Simulation summary

Within r2SCAN meta-GGA, Ca4HfAs4 [Pnma] is found to have a calculated electronic band gap of 0.00 eV. O-form P2O5 was studied in r²SCAN+rVV10, where its formation energy per atom equals -2.15 eV/atom. In the lab, it shows a formation enthalpy of -3096 kJ/mol for P4O10, or -2.292 eV/atom (orthorhombic, 298 K).